Simulation summary

Formula; Symmetry; System; Theory; Remark; Result; measured
Zr₃GaO(130) surface; Cmcm, no. 63; -; r2SCAN; -; adsorption energy of whole H2 in r2SCAN -0.49 eV; -
Y₂BC₂(103) surface; I4/mmm, no. 139; -; r2SCAN+rVV10; -; work function 3.61 eV; -
HfSiO4; I41/amd; -; HSE06; -; "computed least direct gap 7.61 eV; computed band gap with spin-orbit coupling 7.24 eV; density 6.94 g/cm³; energy above competing phases -22 meV/atom"; "density 7 g/cm³ (tetragonal, 298 K); HfSiO4 (amorphous): band gap 6.0 eV"
MgZnSi₂P₄; I-4, no. 82; neutral zinc vacancy defect (Vac_Zn); r2SCAN; -; change of the net moment by a vacancy 1.95 μB; -
CrFe11Si4; P4mm; -; r2SCAN; -; bulk modulus 177 GPa; -
ZrWAl₆; C2/m, no. 12; -; r2SCAN; -; "shear modulus 105 GPa; Young's modulus 249 GPa"; -
Sr₂NiUO₆(010) surface; P2₁/c, no. 14; -; HSE06, as a correction to r2SCAN+U+rVV10; about 1.9 eV less on a face of like energy; "ionisation energy by HSE06 6.64 eV; electron affinity by HSE06 at the most stable face 3.42 eV"; -
La₂Al₂Sn(210) surface; P4/mbm, no. 127; -; r2SCAN; -; surface energy 0.87 J/m²; -
TaGa₃(101) surface; I4/mmm, no. 139; -; r2SCAN; -; surface energy 1.35 J/m²; -
pyrochlore indium germanate; -; -; G0W0 with the Wannier-Mott model (from r2SCAN); with the binding by the Wannier-Mott model; "computed optical gap by G0W0 and the Bethe-Salpeter equation 3.30 eV; energy of the lowest direct exciton by G0W0 and the Bethe-Salpeter equation 3.39 eV"; In2Ge2O7 (C2/m): band gap 4.43 eV
Y₁₂In₁₁SbS₃₆; Pm, no. 6; -; HSE06+D3; -; formation energy -1.45 eV per atom; -
Er₂PdSi₃(10-11) surface; P6/mmm, no. 191; -; r2SCAN; -; surface energy 1.54 J/m²; -
orthorhombic zinc tin nitride; Pna2₁, no. 33; -; HSE06; -; "computed least direct gap 1.34 eV; computed band gap with spin-orbit coupling 1.34 eV"; -
CaCrTeO₆; P-31c, no. 163; -; HSE06; -; "computed least direct gap 2.84 eV; computed band gap with spin-orbit coupling 2.78 eV"; -
LaAu2In4; Pnma; interstitial P; r2SCAN; -; "binding energy of one added P atom -0.90 eV; volume that one added P atom takes up 28.4 Å³; change of the cell's net moment with one P atom added 0.00 μB"; -
CaZnSi₂O₆ clinopyroxene; -; -; HSE06; -; computed least direct gap 6.36 eV; -
Hf₆Al₇; R-3m, no. 166; -; r2SCAN; -; volume 18.2 Å³ per atom; -
La₂Pt₆Al; R-3m, no. 166; -; r2SCAN; -; "density 14.32 g/cm³; energy above competing phases 70 meV/atom; cohesive energy 6.12 eV/atom; states at Fermi level 0.63 per eV per atom"; -
TiAsH; P-6m2; (11-22) surface; r2SCAN+rVV10; -; surface energy 1.72 J/m²; -
Tl2CdSiTe4; I-42m; -; HSE06; -; computed band gap 1.06 eV; -
InAlTe₃; Cc, no. 9; -; an optimally tuned hybrid (PBE-based, with a spin-orbit correction); -; computed excess of the least direct gap over the band gap, by the optimally tuned hybrid 0.22 eV; -
AgZnGaS₃; Cm, no. 8; -; HSE06; -; "computed least direct gap 1.93 eV; computed band gap with spin-orbit coupling 1.88 eV; density 4.43 g/cm³; energy above competing phases 22 meV/atom"; -
MgAg₇Zn₄(100) surface; Cmmm, no. 65; -; RPBE; on (100), next to Ag and Mg; "barrier to splitting adsorbed O2 in RPBE 0.35 eV; transition-state energy for splitting O2 in RPBE -0.903 eV; energy of O2's fragments side by side in RPBE -3.01 eV"; -
SrCaTi₂O₆(101) surface; Cmcm, no. 63; -; r2SCAN; -; ionization energy 6.59 eV; -
La₂ZnO₄; Pnma, no. 62; carbon interstitial (Cᵢ); r2SCAN; -; "volume that one added C atom takes up 5.4 Å³; change of the cell's net moment with one C atom added 0.00 μB"; -
Sc₃BC₃; C2/m, no. 12; -; r2SCAN; -; "shear modulus 50 GPa; Young's modulus 134 GPa"; -
Cd(C₆H₄N₅)₂·2H₂O; P2₁/c, no. 14; -; G₀W₀@r2SCAN; -; computed band gap by G0W0 5.65 eV; -
Mg₄Mo₂O₉; C2/c, no. 15; -; HSE06 with spin-orbit coupling where it matters, over all directions; without spin-orbit coupling; electron effective mass 8.83 electron masses; -
Ca₂ZnAs₂(011) surface; Cmc2₁, no. 36; -; r2SCAN; may be polar; surface energy 0.83 J/m²; -
Zr₃Zn₅; P4/mmm, no. 123; -; r2SCAN+rVV10; -; "density 7.33 g/cm³; energy above competing phases 135 meV/atom; cohesive energy 3.53 eV/atom; states at Fermi level 0.65 per eV per atom"; -
L12 Pd₃Au(111) surface; Pm-3m, no. 221; -; r2SCAN; -; work function 5.29 eV; -
HgSn₂As₂; C2/m, no. 12; nonmagnetic calculation; r2SCAN+rVV10; -; formation energy -0.01 eV per atom; -